DFT results

Q: What does r2SCAN+rVV10 give for a gain peak (mostly the Si-H stretch of SiH3 bonded to O; the lower in wavenumber of 2 such) in the infrared difference spectrum (after less before, reacting groups only, field normal to the surface, 20 cm-1 line width) of the step O-H* + SiH3(NiPr2) → O-SiH3* + HNiPr2 on low-cristobalite SiO2(101) (single-silanol coverage: 4.9 nm⁻²) (1.6 nm² cell) (remark: such values missed their lab check in r2SCAN+rVV10; the product may have lower forms)?
A: The harmonic vibrational frequency is 2220 cm^-1.

Task: estimate the PBEsol at r2SCAN's lattice result for an interstitial B atom in diamond cubic Si (charge -1, C1 but nearly Cs symmetry, local vibrational mode: the highest of 3).
Answer: harmonic vibrational frequency (64-site supercell, single k-point) 810 cm^-1